| Formula | Case | Method | Remark | Standard redox potential (vs. SHE) [V] |
|---|---|---|---|---|
| electrode reaction [As(C6H4O2)(OH)4]⁻ + 2 H⁺ + 2 e⁻ = [AsO(C6H4O2)]⁻ + 3 H2O in water | ligand, in any protonation state: catecholate | ωB97M-V/C-PCM//B3LYP-D4 with no outer waters | the same calculation in ωB97M-V/SMD missed its lab check | 0.40 |
| the aqueous half-reaction [NiF(H2O)5]²⁺ + e⁻ ⇌ [NiF(H2O)5]⁺ | - | LC-ωPBE-D3(BJ)/SMD//B3LYP-D4 with no outer waters and a literature proton hydration energy | the same calculation in ωB97M-V/SMD missed its lab check; the method's mean absolute error on like measurements is 0.44 V | 2.96 |
| electrode reaction [TeOF(OH)4]⁻ + 2 H⁺ + 2 e⁻ = [TeOF(OH)2]⁻ + 2 H2O in water | - | ωB97M-V/SMD//B3LYP-D4 with no outer waters | this method missed its lab check; the method's mean absolute error on like measurements is 0.49 V | 1.05 |
| electrode reaction [GeF3(OH)2]⁻ + 2 H⁺ + 2 e⁻ = [GeF3]⁻ + 2 H2O in water | - | ωB97M-V/SMD//B3LYP-D4 with no outer waters | this method missed its lab check; the method's mean absolute error on like measurements is 0.49 V | -0.05 |
| one-electron reduction of aqueous [WO2F3(H2O)]⁻, with uptake of one H⁺, to [WOF3(OH)(H2O)]⁻ | - | ωB97M-V/C-PCM//B3LYP-D4 with no outer waters | the same calculation in ωB97M-V/SMD missed its lab check | -0.40 |
| the aqueous half-reaction [SbOF3(OH)2]²⁻ + 2 H⁺ + 2 e⁻ ⇌ [SbF3(OH)2]²⁻ + H2O | - | ωB97M-V/C-PCM//B3LYP-D4 with no outer waters | the same calculation in ωB97M-V/SMD missed its lab check | 0.57 |
| aqueous half-reaction [TiOF(OH)3]²⁻ + H⁺ + e⁻ ⇌ [TiF(OH)4]²⁻ | - | ωB97M-V/SMD//B3LYP-D4 with 12 explicit outer waters | the method's mean absolute error on like measurements is 0.19 V | -0.50 |
| single-electron reduction [WOF2(OH)(H2O)2] → [WF2(OH)3(H2O)]⁻ in aqueous solution | - | LC-ωPBE-D3(BJ)/SMD//B3LYP-D4 with no outer waters and a literature proton hydration energy | the same calculation in ωB97M-V/SMD missed its lab check; the method's mean absolute error on like measurements is 0.44 V | -1.06 |